DFT (PBEsol) predicts that potassium tetrahydridozincate (K2ZnH4) (No. 139) has an energy of formation of -0.16 eV/atom.
PET-MAD-S 1.6 (machine-learned potential) predicts that Pb2MgSn3S6 (C2/m) has a lowest optical phonon at the zone centre (negative if imaginary) of -69.69 cm⁻¹.
mTASK gives ilmenite-type MgGeO3 (R-3) (+1% uniaxial strain along [0001]) a mean electron mass of 0.41 m_e.
HSE06 hybrid DFT predicts that AlB5N3P3 (No. 38) has a calculated band gap of 0.00 eV.
RPA@r2SCAN gives SnGeSi4 (Cm) an energy of formation of 0.05 eV/atom.
HSE06 hybrid DFT gives MnK2GeF6 (No. 148) a calculated band gap of 4.17 eV.
PBE0 gives Sr4PBiSe (I4mm) a calculated smallest direct gap of 1.324 eV.
MACE-MPA-0 (machine-learned potential) predicts that WOBr2I2 (No. 1) (remark: doubtful: it includes the strain energy of another functional's geometry) has an energy relative to the C2/m order of -14.69 meV/atom.